Calculated properties

As₂GePb in I4̄2d by PBEsol → formation energy 0.12 eV per atom
Sc₄Se₃Sn in Cmmm, ε_biax = -0.75% in the (010) plane by rMS-RPBEl → calculated electronic band gap 0.00 eV